Crystal, Symmetry, Case, Theory, Remark, Result, experiment
Hf3ZrRh2, P4/mmm, "(110) surface, 9.2 Å film", DFT-LDA, doubtful: it includes the strain energy of another functional's geometry, surface formation energy 1.93 J/m², -
rhombohedral Na2LiWO3F3, R3, -, DFT (PBEsol), -, B0 50 GPa, -
tetragonal ordered Hf0.5Ti0.5NbGe (100), I4mm, 3.8 Å film, DFT (PBEsol), -, surface formation energy 2.30 J/m², -
orthorhombic Na2NiVF7, Imma, "neutral vacancy on the Na sublattice (site 1 of 2), 44-atom cell, from the pure elements", HSE06 hybrid DFT, not the ground state; doubtful: it includes the strain energy of another functional's geometry, formation energy E_f 4.38 eV, -
monoclinic Rb4Hg2O (110), C2/m, 12.3 Å film, vdW-DF3-opt1, doubtful: it includes the strain energy of another functional's geometry, surface formation energy 0.20 J/m², -
Ta3Cu, Pm-3n, "neutral Cu vacancy, 32-atom cell, Ta-rich", HSE06 hybrid DFT, doubtful: it includes the strain energy of another functional's geometry, formation energy E_f 3.61 eV, -
SnPtS2Te2, Imm2, "Bi substituting for Te (next to 2 Pt and 1 Sn), 1 in 8", BEEF-vdW, -, density of states within about 0.4 eV of the Fermi energy 0.271 states/eV per atom, -
monoclinic Y6GeTe3Se2, C2/m, "substitutional Cl impurity at the Te site (site 1 of 2), 1 in 9", r2SCAN meta-GGA, -, unit-cell parameter a 7.257 Å; b-axis length 12.55 Å; c-axis lattice parameter 7.454 Å; average nearest-neighbor distance at the 6-coordinate dopant site 3.171 Å; per-atom volume change ΔV/V0 -0.817 %, -
trigonal HfPd3Al2, P-3m1, "substitutional In impurity at the Pd site (next to 7 Al, 1 Hf and 6 Pd), 1 in 18", r2SCAN meta-GGA, -, density of states within about 0.4 eV of the Fermi energy 0.439 states/eV per atom, -
tetragonal molybdenum oxytetrachloride, I4, -, r2SCAN+rVV10, -, cell volume per atom 22.8 Å³ per atom, -
orthorhombic ordered PtGe0.5Sn0.5 (001), Pmmn, 13.7 Å film, r2SCAN+rVV10, -, density of states within about 0.2 eV of the Fermi energy 0.352 states/eV per atom, -
hexagonal YPt2Al (10-10), P6_3/mmc, 3.7 Å film, DFT-LDA, -, work function 3.41 eV, -
monoclinic Sc2IrNiPt2, C2/m, -, r2SCAN meta-GGA, doubtful: the cell and its end members may not have kept one structure, "energy of mixing ΔE_mix (reference states: Sc2IrNi3 and Sc2IrPt3, both in space group R-3m) -70.04 meV/atom", -
monoclinic Nb2V2C3 (110), C2/m, 8.7 Å film, DFT (PBEsol), -, density of states within about 0.2 eV of the Fermi energy 0.646 states/eV per atom, -
trigonal Zr3PtPd2Al3, P31m, "substitutional Au impurity at the Pd site, 1 in 6", r2SCAN meta-GGA, -, density of states within about 0.4 eV of the Fermi energy 0.610 states/eV per atom, -
tetragonal InGa2Sn, P4/nmm, -, r2SCAN meta-GGA, -, cell volume per atom 22.9 Å³ per atom, -
orthorhombic cesium peroxide, Cmce, -, HSE06 hybrid DFT, -, calculated energy band gap 3.12 eV, -
tetragonal SrMnIrP2 (100), I-4m2, 3.9 Å film, r2SCAN+SOC, -, density of states within about 0.2 eV of the Fermi energy 0.409 states/eV per atom; maximum site-projected spin moment 3.725 μB; largest absolute orbital contribution to an atom's magnetic moment 0.045 μB, -
CuSn2As3, Cc, "(010) surface, 12.4 Å film", r2SCAN+D3(BJ), -, surface formation energy 0.81 J/m², -
CoCuIn3, P3m1, -, DFT (PBEsol), -, calculated energy band gap 0.00 eV, -
orthorhombic strontium orthostannate, Cmce, "substitutional Cd impurity at the Sn site, 1 in 4", MS1, doubtful: it includes the strain energy of another functional's geometry, substitution energy E_sub 5.36 eV, -
WO3, P212121, -, EV93, -, calculated largest Eg near the Fermi energy 1.753 eV; calculated HOMO-LUMO gap 1.753 eV, "WO3 (phase not stated): band gap 2.8 eV (indirect, approximate)"
Cs3IrF6, C2/m, "neutral F interstitial, 30-atom cell", r2SCAN meta-GGA, -, maximum atomic displacement in the host lattice 0.544 Å, -
orthorhombic VCr3Al5, Imm2, -, DFT (PBEsol), -, mean interatomic distance between chromium and its 12 nearest neighbouring atoms 2.660 Å, -
Ca2RuH6, Fm-3m, -, HSE06 hybrid DFT, -, calculated energy band gap 3.91 eV, -
Na4InBr5, -, "(100) film, about 14 Å thick ({310} on the underlying cubic axes), with Li for the outermost Na", HSE06 hybrid DFT, -, calculated minimum direct band gap 3.038 eV, -
monoclinic ordered InP0.125As0.375Sb0.5, Cm, -, r2SCAN meta-GGA, -, unit-cell parameter a 7.722 Å; b-axis length 4.460 Å; c-axis lattice parameter 29.32 Å, -
tetragonal Fe2Pt5Ni3, P4/mmm, -, DFT (PBEsol), -, formation enthalpy -0.14 eV per atom, -
monoclinic In2GeSiO7, Cm, "neutral antisite Si on the Ge sublattice, 44-atom cell, from the pure elements", optB88-vdW, doubtful: it includes the strain energy of another functional's geometry, formation energy E_f -3.86 eV, -
orthorhombic Ti3Ir2CuGaAl2, Amm2, -, DFT (PBEsol), -, Debye characteristic temperature from elastic data 433.1 K, -
tetragonal BaNb5O8, P4/m, "neutral Nb self-interstitial, 28-atom cell", HSE06 hybrid DFT, -, density of states within about 0.4 eV of the Fermi energy 0.150 states/eV per atom, -
rhombohedral Hf2NiAl3, R-3m, "neutral vacancy on the Hf sublattice, 24-atom cell, from the pure elements", LAK, doubtful: it includes the strain energy of another functional's geometry, formation energy E_f 2.65 eV, -